Computed values

GGA-PBEsol gives a neutral V-on-Ta antisite (site 2 of 2) in Ta4VN5 (space group P-6m2) (40-atom cell, from the pure elements) a formation energy of 0.14 eV.
OFR2 predicts that a neutral Ga vacancy in Ni2GaGeO6 (space group R3) (40-atom cell, from the pure elements) (remark: doubtful: it includes the strain energy of another functional's geometry) has a formation energy of 4.82 eV.
GGA-PBEsol predicts that a neutral potassium vacancy defect (12-fold site) in K8Na3Tl13 (space group R-3m, #166) (relative to the pure elements, supercell of 24 atoms) has a formation energy of 0.82 eV.
r²SCAN predicts that neutral selenium on the gallium site in a sheet of GaNi5Se2 (relative to the pure elements, supercell of 32 atoms) has a formation energy of 2.13 eV.
PET-OMat-S (machine-learned potential) gives a neutral tellurium vacancy defect (site 3 of 3) in BeHg6Te7 (space group R3, #146) (relative to the pure elements, supercell of 28 atoms) a formation energy of 1.15 eV.
MACE-MPA-0 (machine-learned potential) gives neutral aluminum on the tantalum site in Al7Ta (space group Fm-3m, #225) (supercell size: 64 atoms, chemical potential limit: Al-rich) a formation energy of 0.03 eV.
r²SCAN predicts that a neutral Pd vacancy in Sc4Pt2PdCu (space group R-3m) (32-atom cell, from the pure elements) has a formation energy of 1.78 eV.
GGA-PBEsol gives neutral silicon on the germanium site (site 1 of 3) in C2Ge6Si7Sn (space group Imm2, #44) (relative to the pure elements, supercell of 32 atoms) a formation energy of -0.09 eV.